With B2GP-PLYP-D3(BJ)//ωB97X-D3(BJ), we obtain for gaseous SbI2 (name: antimony diiodide) (remark: not checked against measurements) an IP_vert of 7.66 eV and an AIE of 7.72 eV. Calculations on gaseous Zr(CF3)Cl3 (name: trichloro(trifluoromethyl)zirconium) with ωB97M-V//ωB97X-D3(BJ) (remark: not checked against measurements) yield an IP_vert of 11.19 eV, an IE_ad (rearranged cation structure) of 9.66 eV, a VEA of 1.56 eV, an adiabatic EA of 2.11 eV and a first VDE of the corresponding monoanion of 2.61 eV. Calculations on gaseous TiH3 (name: titanium trihydride) with PBE0-D3(BJ)//ωB97X-D3(BJ) (remark: not checked against measurements) yield an IP_vert of 8.76 eV, an IE_ad (rearranged cation structure) of 7.04 eV, a VEA of 0.88 eV, an adiabatic EA of 1.19 eV and a first VDE of the corresponding monoanion of 1.44 eV. Calculations on gaseous Hf(NMe2)2(NEtMe) (name: bis(dimethylamido)(ethylmethylamido)hafnium) with PBE0-D3(BJ)//ωB97X-D3(BJ) (remark: not checked against measurements) yield an IP_vert of 5.39 eV and an AIE of 5.19 eV. Calculations on gaseous Nb(OH)2 (name: dihydroxoniobium) with CCSD(T)//ωB97X-D3(BJ) (remark: not checked against measurements) yield an IP_vert of 7.22 eV and an AIE of 7.17 eV. Calculations on gaseous MoCl5(OH) (name: pentachloro(hydroxo)molybdenum) with ωB97M-V//ωB97X-D3(BJ) (remark: not checked against measurements) yield an IP_vert of 10.84 eV and an IE_ad (rearranged cation structure) of 8.73 eV. Calculations on gaseous HNiPr2 (name: diisopropylamine) with r2SCAN-D4//ωB97X-D3(BJ) (remark: this method's mean absolute error is over its lab check's limit) yield an IP_vert of 8.15 eV. With B2GP-PLYP-D3(BJ)//ωB97X-D3(BJ), we obtain for gaseous SiHF2Cl (name: chlorodifluorosilane) an IP_vert of 12.79 eV and an AIE of 12.12 eV. With PBE0-D3(BJ)//ωB97X-D3(BJ), we obtain for gaseous SbMe2(iPr) (name: isopropyldimethylantimony) (remark: not checked against measurements) an IP_vert of 8.04 eV and an AIE of 7.55 eV. With PBE0-D3(BJ)//ωB97X-D3(BJ), we obtain for gaseous AlPhCl (name: chloro(phenyl)aluminium) (remark: not checked against measurements) an IP_vert of 7.74 eV, an AIE of 6.86 eV, a VEA of 1.21 eV, an adiabatic EA of 1.66 eV and a first VDE of the corresponding monoanion of 2.06 eV. With B2GP-PLYP-D3(BJ)//ωB97X-D3(BJ), we obtain for gaseous SiH3Br (name: bromosilane) an IP_vert of 10.82 eV and an AIE of 10.49 eV. With B2GP-PLYP-D3(BJ)//ωB97X-D3(BJ), we obtain for gaseous RuClBr (name: bromochlororuthenium) (remark: not checked against measurements) an IP_vert of 9.73 eV, an AIE of 9.42 eV, a VEA of 2.68 eV, an adiabatic EA of 2.74 eV and a first VDE of the corresponding monoanion of 2.80 eV. With B2GP-PLYP-D3(BJ)//ωB97X-D3(BJ), we obtain for gaseous BBr3(OMe2) (name: tribromo(dimethyl ether)boron) (remark: not checked against measurements) an IP_vert of 9.40 eV, an AIE of 8.98 eV, an adiabatic EA (anion relaxes to weakly associated fragments) of 2.03 eV and an anion vertical detachment energy (anion consists of loosely bound fragments) of 5.13 eV. With B2GP-PLYP-D3(BJ)//ωB97X-D3(BJ), we obtain for gaseous BCpCl2 (name: dichloro(cyclopentadienyl)borane) (remark: not checked against measurements) an IP_vert of 8.72 eV, an AIE of 8.42 eV, an adiabatic EA of 0.68 eV and a first VDE of the corresponding monoanion of 1.47 eV. With r2SCAN-D4//ωB97X-D3(BJ), we obtain for gaseous CuCp(C2H4) (name: (cyclopentadienyl)(ethylene)copper) (remark: not checked against measurements) an IP_vert of 7.36 eV and an AIE of 7.28 eV. Calculations on gaseous AlCl(NHMe) (name: chloro(methylamido)aluminium) with CCSD(T)//ωB97X-D3(BJ) (remark: not checked against measurements) yield an IP_vert of 8.16 eV, an AIE of 7.19 eV, a VEA of 1.28 eV, an adiabatic EA of 1.75 eV and a first VDE of the corresponding monoanion of 2.22 eV. With CCSD(T)//ωB97X-D3(BJ), we obtain for gaseous Ru(PMe3) (name: (trimethylphosphine)ruthenium) (remark: not checked against measurements) an IP_vert of 5.92 eV, an AIE of 5.75 eV, a VEA of 0.46 eV, an adiabatic EA of 0.59 eV and a first VDE of the corresponding monoanion of 0.62 eV. Calculations on gaseous AlO(OH) (name: hydroxooxoaluminium) with CCSD(T)//ωB97X-D3(BJ) (remark: not checked against measurements) yield an IP_vert of 10.06 eV, an AIE of 9.76 eV, a VEA of 0.74 eV, an adiabatic EA of 1.22 eV and a first VDE of the corresponding monoanion of 1.99 eV. Calculations on gaseous GaCl2(NHtBu) (name: (tert-butylamido)dichlorogallium) with ωB97M-V//ωB97X-D3(BJ) yield an IP_vert of 9.15 eV. With CCSD(T)//ωB97X-D3(BJ), we obtain for gaseous Zn(NEt2) (name: (diethylamido)zinc) (remark: not checked against measurements) an IP_vert of 7.42 eV, a VEA of 1.07 eV, an adiabatic EA of 1.34 eV and a first VDE of the corresponding monoanion of 1.71 eV. With r2SCAN-D4//ωB97X-D3(BJ), we obtain for gaseous SBr2 (name: sulfur dibromide) (remark: not checked against measurements) an IP_vert of 8.94 eV, a VEA of 1.03 eV, an adiabatic EA of 2.46 eV and a first VDE of the corresponding monoanion of 3.44 eV. With ωB97M-V//ωB97X-D3(BJ), we obtain for gaseous SiOF (name: fluorooxosilicon) (remark: not checked against measurements) an IP_vert of 10.91 eV, a VEA of 2.67 eV, an adiabatic EA of 2.99 eV and a first VDE of the corresponding monoanion of 3.26 eV. Calculations on gaseous GeI (name: iodogermylidyne radical) with ωB97M-V//ωB97X-D3(BJ) (remark: not checked against measurements) yield an IP_vert of 7.27 eV, an AIE of 7.20 eV and an adiabatic EA of 1.46 eV. With CCSD(T)//ωB97X-D3(BJ), we obtain for gaseous P(SH)2 (name: bis(sulfanyl)phosphorus) (remark: not checked against measurements) an IP_vert of 7.51 eV, an AIE of 7.38 eV, a VEA of 0.90 eV, an adiabatic EA of 1.72 eV and a first VDE of the corresponding monoanion of 2.10 eV.